Calculated properties

Q: What does r2SCAN meta-GGA give for tetratantalum hafnium pentacarbide (space group I4/mmm)?
A: The density of states within about 0.2 eV of the Fermi energy is 0.284 states/eV per atom.

Q: What does PET-MAD-S 1.6 (machine-learned potential) give for Cs2RbIn9 (space group I-4m2)?
A: The G_VRH is 14.01 GPa, the Hill Young's modulus EH is 35.52 GPa, the c11 is 46.60 GPa, the c12 is 12.91 GPa, the c13 is 14.78 GPa and the c33 is 51.30 GPa.

Task: estimate the HSE06 hybrid DFT result for a (100)-oriented surface of CaB₂C₂ (space group I4/mcm) (film thickness 5.3 Å).
Answer: ionization potential 5.1 eV

Task: estimate the r2SCAN meta-GGA result for a (010)-oriented surface of SnLiBr₃ (space group P2₁/m) (film thickness 8.6 Å).
Answer: average distance from each atom to its closest neighbor 2.591 Å, film thickness (nucleus to nucleus) 7.303 Å and separation of the closest pair of atoms 2.495 Å

Q: What does optPBE-vdW give for a (110)-oriented surface of V₂Y₂O₇ (space group C2/m) (film thickness 16.0 Å)?
A: The ionization potential is 3.4 eV.

Q: What does GGA-PBEsol give for a neutral Al-site vacancy (V(Al)) in AlAu₂Pd₃ (space group C2/m) (36 atoms per supercell)?
A: The density of states within about 0.4 eV of the Fermi energy is 0.345 states/eV per atom.

Q: What does r2SCAN+D3(BJ) give for a Sb dopant on a Si site (Sb(Si)) in Si₂SSe₃ (space group Cm) (with 8.33% antimony)?
A: The lattice constant a is 11.61 Å, the unit-cell parameter b is 5.841 Å, the unit cell dimension c is 5.566 Å, the average distance from the dopant site to its 4 nearest neighbors is 2.595 Å and the change in average atomic volume is 1.756 %.

Task: estimate the optB88-vdW result for an Au dopant on a Ni site (Au(Ni)) in Al₂Cu₈NiRu (space group P3m1) (1 out of 4) (remark: doubtful: it includes the strain energy of another functional's geometry).
Answer: substitutional energy 0.4 eV

Task: estimate the HSE06 hybrid DFT result for a (110)-oriented surface of NbK₃O₂S₂ (space group Fmm2) (film thickness 17.2 Å).
Answer: ionization potential 6.0 eV

Q: What does GGA-PBEsol give for a Pb dopant on a Ga site (Pb(Ga)) (site 1 of 2) in defect chalcopyrite manganese thiogallate (1 out of 10)?
A: The substitutional energy is 1.7 eV.

Q: What does BLYP give for a (100) slab of Mo₄W₅ (approx. thickness 9 Å, Co instead of the outermost W)?
A: The workfunction is 3.5 eV.

Task: estimate the r2SCAN+D3(BJ)-ATM result for a (001)-oriented surface of TlK₂Cl₃ (space group Immm) (film thickness 6.7 Å).
Answer: E_surf 0.4 J m-2

Task: estimate the MACE-MPA-0 (machine-learned potential) result for In5GaSb6 (space group C2) (remark: without LO-TO splitting).
Answer: highest-frequency Γ mode without LO–TO splitting 192 cm⁻¹

Task: estimate the optPBE-vdW result for a Zn dopant on a vanadium site (Zn(V)) in L12 Co₃V (1 out of 8) (remark: doubtful: it includes the strain energy of another functional's geometry).
Answer: substitutional energy 1.4 eV

Task: estimate the PET-OMat-S (machine-learned potential) result for Ag4AlGa3Te8 (space group Cm).
Answer: bulk modulus B 37 GPa

Task: estimate the r2SCAN+SOC result for CaIrGa4 (space group Pmma) (remark: doubtful: it includes the strain energy of another functional's geometry).
Answer: formation enthalpy -0.5 eV atom⁻¹

Task: estimate the PBEsol+SOC result for a Fe dopant on a Pt site (Fe(Pt)) (next to 3 Ca, 3 In, 1 La and 4 Pt) in In₂Pt₄LaCa (space group P6̄m2) (1 out of 16) (remark: doubtful).
Answer: total spin magnetic moment of the cell 2.248 Bohr magnetons

Q: What does DFT-LDA give for a (101̄0)-oriented surface of Al₅Mn (space group P6̄2m) (film thickness 8.1 Å) (remark: doubtful: it includes the strain energy of another functional's geometry)?
A: The E_surf is 1.5 J m-2.

Task: estimate the WC result for a neutral Ru-site vacancy (V(Ru)) (site 2 of 2) in Al₁₆Ru₇Ti₆ (space group Fm3̄m) (29 atoms per supercell).
Answer: density of states within about 0.4 eV of the Fermi energy 0.716 states/eV per atom

Q: What does r2SCAN+SOC give for InCuMg₄ (space group C2/c) (remark: doubtful: it includes the strain energy of another functional's geometry)?
A: The formation enthalpy is -0.1 eV atom⁻¹.

Q: What does r2SCAN meta-GGA give for a (100)-oriented surface of Zn₃Cu₂ (space group Fdd2) (film thickness 8.7 Å)?
A: The density of states within about 0.2 eV of the Fermi energy is 0.298 states/eV per atom.

Task: estimate the HSE06+D3(BJ) result for Zn₄Sn₃MgO₈ (space group Pm).
Answer: calculated largest eigenvalue gap in the neighborhood of the Fermi level 2.677 eV and calculated gap between the highest occupied and lowest unoccupied levels 2.677 eV

Q: What does r2SCAN meta-GGA give for a Mg dopant on an Al site (Mg(Al)) in D03 AlCu₃ (1 out of 8) (remark: doubtful)?
A: The substitutional energy is 0.6 eV.

Q: What does HSE12s give for a (100)-oriented surface of Co₃Ta (space group I4/mmm) (film thickness 3.6 Å)?
A: The density of states within about 0.2 eV of the Fermi energy is 0.327 states/eV per atom, the spin polarisation of the electronic states near the Fermi level is 5.94 % and the maximum local spin moment is 1.918 Bohr magnetons.

Q: What does HSE06 hybrid DFT give for Hg₂MgSTeSe (space group P1)?
A: The lattice constant a is 4.373 Å, the unit-cell parameter b is 6.100 Å, the unit cell dimension c is 7.509 Å, the density is 6.328 g/cm3, the average distance from each atom to its closest neighbor is 2.574 Å and the average nearest-neighbor distance around Te (CN = 4) is 2.804 Å.

Task: estimate the HSE06 hybrid DFT result for KRb₄I₅ (space group I4/mmm).
Answer: lattice constant a 5.229 Å, unit cell dimension c 36.92 Å, density 3.341 g/cm3, average distance from each atom to its closest neighbor 3.659 Å and separation of the closest pair of atoms 3.609 Å

Q: What does r2SCAN meta-GGA give for a neutral Si-on-Ba antisite in trigonal BaSi2 (space group P-3m1) (27-atom cell)?
A: The mean outward NN displacement Δr around the defect is 0.069 Å and the displacement d_max of the most displaced host atom is 0.194 Å.

Task: estimate the r2SCAN+rVV10+SOC result for a (110)-oriented surface of IrRaNaH₆ (space group F4̄3m) (film thickness 11.2 Å).
Answer: calculated E_gap 3.1 eV

Task: estimate the BEEF-vdW result for a Cd dopant on a Mg site (Cd(Mg)) in Ir₂HfMg (space group P4/mmm) (1 out of 8).
Answer: substitutional energy 1.2 eV

Task: estimate the BEEF-vdW result for a Mn dopant on an Ir site (Mn(Ir)) in L12 Ir₃Ti (1 out of 24).
Answer: density of states within about 0.4 eV of the Fermi energy 0.748 states/eV per atom, spin polarisation of the electronic states near the Fermi level -0.96 %, total spin magnetic moment of the cell 2.74 Bohr magnetons and maximum local spin moment 2.896 Bohr magnetons

Q: What does r2SCAN meta-GGA give for a (001)-oriented surface of AlInAu₃ (space group P2₁/m) (film thickness 16.1 Å)?
A: The E_surf is 0.6 J m-2.

Q: What does r2SCAN+D3(BJ) give for a Sb dopant on a Sn site (Sb(Sn)) (site 1 of 7) in Sn₇CdO₈ (space group P4mm) (1 out of 14)?
A: The lattice constant a is 3.804 Å, the unit cell dimension c is 18.68 Å, the average distance from the dopant site to its 4 nearest neighbors is 2.129 Å and the change in average atomic volume is -0.923 %.